Calculated properties

r2SCAN gives Sr2MgCu3As4 (No. 115) a B0 of 73 GPa.